single Rh atom adsorbed at the B step edge (triangular microfacet) of Hf(0001) by RPBE (remark: the same calculation in r2SCAN+rVV10 missed its lab check on barriers; the program warned about an electronic state) → edge-diffusion activation barrier at the lower step edge (hop mechanism) 0.115 eV, step-descent barrier by hopping, from the upper step edge 1.572 eV, step-edge exchange barrier for downward transport, referenced to the adatom at the upper edge 0.709 eV
single gold adatom at a close-packed step of Ta(110) by r2SCAN+rVV10 (remark: this method missed its lab check on barriers; the slab's magnetism may be an artefact) → edge-diffusion activation barrier at the lower step edge (hop mechanism) 0.462 eV